Computed values

When a surface Si atom (bonded to 3 Si, and to Hf of the adsorbate; 0.3 Å below the adsorbate-free surface's top heavy atom) beside the adsorbed product of the step HfCp(NMe2)3 → Hf(C5H5)(NMe2)2* + NMe2* on clean Si(100)-p(2×2) with buckled dimers (adsorbate coverage of 0.85 per nm²) is calculated with r2SCAN ΔSCF on r2SCAN+rVV10 geometries (remark: its lab check passed, but had no case like this; the product may have lower forms), the BE(Si 2p3/2) relative to E_vac of the surface prior to adsorption (single-line experimental calibration) is 103.99 eV, the ΔEB(Si 2p3/2) relative to the substrate line is -0.25 eV, the Si 2p3/2 core-level shift excluding final-state screening, relative to the same line of the substrate is -0.23 eV and the final-state contribution to the Si 2p3/2 core-level shift relative to the substrate peak is -0.02 eV. When a Si atom (in ClH2OSi; bonded to H, O and Cl, and to O of the surface) of the adsorbed product of the step O-SiHCl2* + H2O → O-SiHCl(OH)* + HCl (earlier: SiHCl3 binds at O-H and loses Cl as HCl) on a-SiO₂ (4.1 OH/nm²) (adsorbate coverage of 0.69 per nm²) is calculated with r2SCAN ΔSCF on r2SCAN+rVV10 geometries (remark: its lab check passed, but had no case like this; one small patch, and a learned potential made the glass; the surface is metastable, as it has a lower form; the product may have lower forms), the BE(Si 2p3/2) relative to E_vac of the surface prior to adsorption (single-line experimental calibration) is 108.55 eV, the ΔEB(Si 2p3/2) relative to the substrate line is -0.31 eV, the Si 2p3/2 core-level shift excluding final-state screening, relative to the same line of the substrate is -0.48 eV and the final-state contribution to the Si 2p3/2 core-level shift relative to the substrate peak is 0.17 eV.